First-principles data

crystal	symmetry	system	theory	result
orthorhombic La$_2$Pt$_2$O$_3$N	Fmmm, No. 69	-	HSE06	lowest optical phonon at the zone centre (negative if imaginary) -380.1 cm⁻¹
AgO2	Immm	on the lattice of LiO2	PBEsol	density of states within about 0.2 eV of the Fermi level 0.683 states/eV per atom; Drude plasma energy (mean over directions) 4.513 eV; resistivity times mean free path, ρλ (mean over directions) 7.994 10⁻¹⁶ Ω m²
rhombohedral CoPtF$_6$	R$\bar{3}$, No. 148	at 3 GPa	HSE06	calculated band gap 3.73 eV
trigonal WNbC$_2$	P31m, No. 157	-	PBEsol	formation energy -0.05 eV/atom